ordered Cd0.5Zn0.5F2 (space group I41/a, No. 88) by HSE06@PBE → calculated minimum direct band gap 5.726 eV
ScInAl2O6 (space group P-3m1, No. 164), external pressure of 3 GPa by HSE06 hybrid DFT → calculated minimum direct band gap 4.918 eV
2H-AgGaO2, biaxially strained by -3.6% in the (0001) plane by PBE+D3 → calculated minimum direct band gap 1.556 eV; vs experimental value: unstrained AgGaO2 (β, cristobalite structure, Pna21): band gap = 2.18 eV
MgHgAl4O8 (space group F-43m, No. 216) by DFT-LDA → calculated minimum direct band gap 2.493 eV